Calculated properties

formula  expt.  method  remark  result
Ga(100) on top of MgTe(101̄0)  -  r2SCAN+rVV10  this method failed a lab check: work of separation  work of separation 0.59 J/m²
ScCu on ZnO(0001)  -  r2SCAN with HSE06 band edges  this method failed its lab check  electron barrier -0.05 eV; hole barrier 2.54 eV
Ni(111) on ZrO2(101) (tetragonal zirconia structure)  Ni on ZrO2: work of adhesion = 0.9 J/m² (liquid metal)  r2SCAN+rVV10  this method failed a lab check: a work of adhesion's change between two substrates  work of separation 1.47 J/m²; work of adhesion (at most twice the metal's surface energy) 1.47 J/m²; contact angle 114 degrees
LaSi on Si(001), with interfacial Mo  -  r2SCAN with HSE06 band edges  this method failed its lab check  electron barrier 0.28 eV; hole barrier 0.84 eV